Computed values

Task: estimate the r2SCAN result for a neutral O interstitial in BaSc2Se4O12 in P-1 (38-atom cell).
Answer: largest shift of a host atom 0.443 Å

Task: estimate the r2SCAN result for a neutral potassium self-interstitial (K$_\text{i}$) in CsKCdSn in Amm2 (32-site supercell).
Answer: largest shift of a host atom 2.075 Å

Q: What does r2SCAN give for a neutral molybdenum self-interstitial (Mo$_\text{i}$) in Zr$_{4}$MoIn$_{3}$ in P4/mmm (32-site supercell)?
A: The largest shift of a host atom is 0.510 Å.

Q: What does r2SCAN give for a neutral vacancy on the phosphorus sublattice (V$_\text{P}$) in Ba$_{2}$HgPSb in P-1 (30-site supercell)?
A: The largest shift of a host atom is 0.649 Å.

Task: estimate the r2SCAN result for a neutral hydrogen interstitial (H$_\text{i}$) in Ti$_{8}$AlC$_{4}$ in C2/m (26-site supercell).
Answer: largest shift of a host atom 0.111 Å

Task: estimate the r2SCAN result for a neutral silicon self-interstitial (Si$_\text{i}$) in CaLaGaSi in Amm2 (28-site supercell).
Answer: largest shift of a host atom 0.590 Å

Task: estimate the r2SCAN result for a neutral copper interstitial (Cu$_\text{i}$) in Ga$_{6}$Al$_{2}$N$_{5}$P$_{3}$ in Cm (32-site supercell).
Answer: largest shift of a host atom 0.182 Å

Task: estimate the r2SCAN result for a neutral carbon interstitial (C$_\text{i}$) in Ca$_{2}$HfPt$_{4}$Ga$_{3}$ in P-4m2 (30-site supercell).
Answer: largest shift of a host atom 0.354 Å

Q: What does r2SCAN give for a neutral nitrogen interstitial (N$_\text{i}$) in Mg$_{3}$AgIn$_{12}$ in P4/mmm (32-site supercell)?
A: The largest shift of a host atom is 0.370 Å.

Q: What does PBEsol give for a neutral fluorine interstitial (F$_\text{i}$) in Ga$_{7}$P$_{3}$As$_{2}$Sb$_{2}$ in Cm (42-site supercell)?
A: The largest shift of a host atom is 0.187 Å.

Q: What does r2SCAN give for a neutral Hg interstitial in Tl2HgSe2 in P21/c (30-atom cell)?
A: The largest shift of a host atom is 1.562 Å.

Task: estimate the r2SCAN result for a neutral selenium self-interstitial (Se$_\text{i}$) in Cu$_{6}$MnWSe$_{8}$ in P-4m2 (32-site supercell).
Answer: largest shift of a host atom 1.149 Å